DFT results

## KZnBr3·2H2O (P2_1/c, No. 14)
DFT (r2SCAN) results
dE_g/dP: 79.7 meV/GPa
calculated volume deformation potential of the band gap aV: -1.11 eV
calculated volume deformation potential of the minimum direct band gap: -1.11 eV
bulk modulus B: 14.0 GPa